Computed values

1. MoInO4 [P21/c]: r2SCANh (remark: doubtful) theoretical maximum bandgap in the neighbourhood of the Fermi energy 1.696 eV
2. KLaSiSe4 [P2_1]: optB88-vdW theoretical maximum bandgap in the neighbourhood of the Fermi energy 2.280 eV, theoretical electronic gap between occupied and empty levels 2.280 eV
3. ordered GaP0.125As0.875 [Fmm2], point defect Ge_As (site 1 of 3), site fraction 1/21: SCAN+rVV10 theoretical maximum bandgap in the neighbourhood of the Fermi energy 0.759 eV, theoretical electronic gap between occupied and empty levels 0.000 eV
4. Y3Sc4N7 [I4mm], point defect O_N (site 7 of 7), 7.14% O doping: r2SCAN+D3(BJ) (remark: doubtful) theoretical maximum bandgap in the neighbourhood of the Fermi energy 0.372 eV
5. KCrS2 (potassium chromium disulfide) [R3m], point defect Sn_Cr, site fraction 1/7: hybrid DFT (HSE06) theoretical maximum bandgap in the neighbourhood of the Fermi energy 1.415 eV, theoretical electronic gap between occupied and empty levels 0.937 eV, total spin magnetic moment of the cell 17 μ_B, maximum local spin moment 3.075 μ_B
6. V2IrCoGe2 [Pm], point defect Ni_Ir (site 3 of 4), site fraction 1/8: hybrid DFT (HSE06) theoretical maximum bandgap in the neighbourhood of the Fermi energy 1.156 eV, theoretical electronic gap between occupied and empty levels 0.000 eV
7. CsAgTeS3 [P2_1/c], point defect Pb_Ag, site fraction 1/4: hybrid DFT (HSE06) theoretical maximum bandgap in the neighbourhood of the Fermi energy 0.796 eV, theoretical electronic gap between occupied and empty levels 0.000 eV [lab value: undoped CsAgTeS3 (β-KAgTeS3 type): band gap 2.4 eV]
8. Hf2SnGeO8 [Cmm2], Ga substituting for Sn, 1 in 4: hybrid DFT (HSE06) theoretical maximum bandgap in the neighbourhood of the Fermi energy 4.284 eV, theoretical electronic gap between occupied and empty levels 0.000 eV